Simulation summary

DFT-r2SCAN gives a (001)-oriented surface of brezinaite (Cr3S4) (terminated by a half-occupied layer of Cr, with S beneath) a mean surface energy of 1.16 J/m² and a mean tensile surface stress averaged over directions of 0.6 N/m.

DFT-r2SCAN gives a (101)-oriented surface of ordered Hf0.5Zr0.5O2 (No. 109) (terminated by 2 O, with 2 O and Hf3Zr beneath and, on the other side, terminated by 2 O, with 2 O and HfZr3 beneath) a mean surface energy of 1.31 J/m², a filled surface states above valence top of 0.55 eV and a mean tensile surface stress averaged over directions of 4.8 N/m.

DFT-r2SCAN predicts that the (101) surface of Zn2GeSiP4 (I-4) (ending in Zn over P and Ge and, on the other side, ending in P over Zn) has a mean surface energy of 1.14 J/m² and a mean tensile surface stress averaged over directions of 1.0 N/m.

DFT-r2SCAN gives a (103)-oriented surface of Mg7Zr (No. 139) (Mg-terminated, with Mg and Mg beneath) a mean surface energy of 1.09 J/m² and a mean tensile surface stress averaged over directions of 0.3 N/m.

DFT-r2SCAN gives a (110)-oriented surface of Ca3Ir4Si4 (No. 217) (Ir-terminated, with Si beneath and, on the other side, CaIr2Si2-terminated, with Ir beneath) a mean surface energy of 1.53 J/m² and a mean tensile surface stress averaged over directions of 0.8 N/m.

DFT-r2SCAN gives a (10-11)-oriented surface of Ti6Al2N (No. 164) (terminated by a half-occupied layer of Ti, with 2 Ti beneath and, on the other side, terminated by a half-occupied layer of Ti, with TiAl beneath) a mean surface energy of 2.28 J/m² and a mean tensile surface stress averaged over directions of 1.1 N/m.

DFT-r2SCAN predicts that a (01-11)-oriented surface of barium tetragermanate-type BaSi4O9 (No. 150) (O-terminated, with SiO2, BaSiO3, SiO2, SiO, SiO2, BaSiO3, SiO2, O, O and Si2O2 beneath and, on the other side, O-terminated, with Si2O2 beneath) has a mean surface energy of 1.36 J/m² and a mean tensile surface stress averaged over directions of -0.2 N/m.

r²SCAN+rVV10 gives a (001)-oriented surface of ordered Sb2Se0.75S2.25 (No. 2) (Se-terminated, with S, 2 Sb, 2 S and 2 S beneath and, on the other side, Se-terminated, with S, 2 Sb, 2 S and Se beneath) a mean surface energy of 0.23 J/m² and a mean tensile surface stress averaged over directions of 0.2 N/m.

DFT-r2SCAN gives a (100)-oriented surface of CaY3In2 (No. 51) (terminated by a half-occupied layer of CaY, with Y2In2 beneath) a mean surface energy of 1.02 J/m² and a mean tensile surface stress averaged over directions of 0.8 N/m.

DFT-r2SCAN gives a (100)-oriented surface of MgPdAgGa (No. 216) (PdAg-terminated, with MgGa beneath and, on the other side, MgGa-terminated, with PdAg beneath) a mean surface energy of 1.25 J/m² and a mean tensile surface stress averaged over directions of 1.8 N/m.

DFT-r2SCAN gives a (001)-oriented surface of EuNi5As3 (No. 63) (Ni-terminated, with Ni and As beneath and, on the other side, EuAs-terminated, with Ni beneath) a mean surface energy of 1.43 J/m² and a mean tensile surface stress averaged over directions of 0.3 N/m.

DFT-r2SCAN predicts that the (001) surface of Cu2BS3 (Cc) (ending in Cu2B over 2 S and, on the other side, ending in S over 2 S) has a mean surface energy of 0.48 J/m² and a mean tensile surface stress averaged over directions of 0.7 N/m.

DFT-r2SCAN predicts that a (0001)-oriented surface of Ba6NiPd (No. 163) (terminated by 3 Ba, with Ni beneath and, on the other side, Pd-terminated, with 3 Ba beneath) has a mean surface energy of 0.47 J/m² and a mean tensile surface stress averaged over directions of -0.2 N/m.

DFT-r2SCAN gives a (111)-oriented surface of L21 Au2MnAl (Al-terminated, with Au beneath and, on the other side, Au-terminated, with Mn beneath) a mean surface energy of 1.19 J/m² and a mean tensile surface stress averaged over directions of 1.4 N/m.

DFT-r2SCAN predicts that a (0001)-oriented surface of BaLaPt2Zn2 (No. 164) (Zn-terminated, with Pt beneath and, on the other side, Ba-terminated, with Zn beneath) has a mean surface energy of 0.78 J/m² and a mean tensile surface stress averaged over directions of 0.5 N/m.

DFT-r2SCAN predicts that a (110)-oriented surface of type-I clathrate Ba4Si23 (terminated by 2 Si, with 2 Si and Si beneath and, on the other side, BaSi-terminated, with Si beneath) has a mean surface energy of 0.53 J/m² and a mean tensile surface stress averaged over directions of 1.3 N/m.

DFT-r2SCAN gives a (01-12)-oriented surface of ordered ScTe0.5Se0.5 (No. 160) (Te-terminated, with Sc beneath and, on the other side, Sc-terminated, with Se, Sc and Te beneath) a mean surface energy of 0.72 J/m² and a mean tensile surface stress averaged over directions of 0.4 N/m.

DFT-r2SCAN gives a (101)-oriented surface of GdCoSi3 (No. 107) (terminated by a half-occupied layer of Gd, with Si beneath) a mean surface energy of 1.54 J/m² and a mean tensile surface stress averaged over directions of 1.7 N/m.

DFT-r2SCAN predicts that a (01-12)-oriented surface of NiFe5O8 (No. 166) (terminated by a half-occupied layer of Fe, with NiFeO4 beneath and, on the other side, terminated by a half-occupied layer of Fe, with Fe2O4 beneath) has a mean surface energy of 1.29 J/m² and a mean tensile surface stress averaged over directions of 0.8 N/m.

DFT-r2SCAN predicts that the (0001) surface of Ba5Ga5Sn (P-6m2) (ending in Ba over BaGa and, on the other side, ending in BaSn over Ba) has a mean surface energy of 0.54 J/m² and a mean tensile surface stress averaged over directions of 0.6 N/m.

r²SCAN+rVV10 predicts that a (211)-oriented surface of CdSb2 (No. 98) (Sb-terminated, with Cd beneath and, on the other side, Cd-terminated, with Sb beneath) has a mean surface energy of 0.51 J/m² and a mean tensile surface stress averaged over directions of 0.5 N/m.

DFT-r2SCAN predicts that a (110)-oriented surface of Zr2Se (No. 58) (Zr2Se-terminated, with Zr beneath and, on the other side, Se-terminated, with Zr beneath) has a mean surface energy of 1.38 J/m² and a mean tensile surface stress averaged over directions of 1.4 N/m.

DFT-r2SCAN gives a (101)-oriented surface of Cu4TiTe4 (No. 121) (terminated by a half-occupied layer of Cu, with Te beneath) a mean surface energy of 0.45 J/m² and a mean tensile surface stress averaged over directions of -0.4 N/m.

DFT-r2SCAN predicts that the (111) surface of C15 ZrFe2 (Fd-3m) (ending in Zr over Fe and, on the other side, ending in 3 Fe over Zr) has a mean surface energy of 2.42 J/m² and a mean tensile surface stress averaged over directions of 1.0 N/m.

DFT-r2SCAN gives a (001)-oriented surface of Sc3InS (No. 62) (terminated by a half-occupied layer of In, with Sc beneath) a mean surface energy of 1.37 J/m² and a mean tensile surface stress averaged over directions of 1.1 N/m.

DFT-r2SCAN gives a (001)-oriented surface of Cu2MnAlSe4 (No. 82) (terminated by a half-occupied layer of CuMn, with 2 Se beneath) a mean surface energy of 0.66 J/m² and a mean tensile surface stress averaged over directions of 0.1 N/m.

r²SCAN+U gives a (10-11)-oriented surface of Sr6Ni5O15 (No. 155) (O-terminated, with SrO beneath and, on the other side, O-terminated, with SrNi beneath) a mean surface energy of 1.08 J/m², an empty surface states below conduction bottom of 0.21 eV and a mean tensile surface stress averaged over directions of 0.7 N/m.

DFT-r2SCAN gives a (10-11)-oriented surface of C14 TiZn2 (No. 194) (terminated by a half-occupied layer of Ti, with 2 Zn beneath and, on the other side, terminated by a half-occupied layer of Ti, with TiZn beneath) a mean surface energy of 1.82 J/m² and a mean tensile surface stress averaged over directions of 1.4 N/m.

DFT-r2SCAN gives a (100)-oriented surface of A15 Nb3Sn (No. 223) (Nb-terminated, with Nb2Sn beneath and, on the other side, Nb2Sn-terminated, with Nb beneath) a mean surface energy of 2.10 J/m² and a mean tensile surface stress averaged over directions of 2.6 N/m.

DFT-r2SCAN predicts that a (001)-oriented surface of Sc4SiS2 (No. 63) (Sc-terminated, with S, Sc and S beneath and, on the other side, ScSi-terminated, with Sc beneath) has a mean surface energy of 1.39 J/m² and a mean tensile surface stress averaged over directions of 0.4 N/m.

DFT-r2SCAN predicts that a (110)-oriented surface of Gd3Sn7 (No. 65) (Sn-terminated, with Gd, Sn and Sn beneath and, on the other side, Sn-terminated, with Gd, Sn, Sn, Gd, Sn and Sn beneath) has a mean surface energy of 0.81 J/m² and a mean tensile surface stress averaged over directions of 1.5 N/m.

DFT-r2SCAN predicts that a (100)-oriented surface of Sr3OsO6 (No. 2) (O-terminated, with 2 Sr beneath and, on the other side, O-terminated, with O and SrOs beneath) has a mean surface energy of 0.93 J/m² and a mean tensile surface stress averaged over directions of 0.1 N/m.